amorphous SiO₂ with 4.1 OH/nm², reaction Mo(CO)6 → Mo(CO)5* + CO at a full inhibitor layer of (dimethylamino)dimethyl(octyl)silane (bound by SiMe2(nOct)(NMe2) + H* → SiC10H23* + C2H7N; 2.8 per nm²), cell footprint 1.45 nm² / optB88-vdW//r²SCAN+rVV10 (remark: not checked against measurements; a higher saddle may lie on the way; an unconfirmed saddle; one patch of a glass that a learned potential made; the slab has a lower form) / energy of the transition state with respect to the separated reactants: 1.95 eV / activation energy Ea referenced to the adsorbed state: 2.93 eV / inhibitor-induced shift in transition-state energy (inhibited minus uninhibited surface, each at its best site): 1.81 eV